Computed values

Task: estimate the r2SCAN result for monoclinic Nd₂Ti₂O₇ [#4].
Answer: electron effective mass m* 2.40 m_e